Calculated properties

| Compound | Case | Functional | Theoretical energy gap [eV] |
|---|---|---|---|
| BiTeI | sheet, -1% biaxial strain in its plane | HSE03 | 2.04 |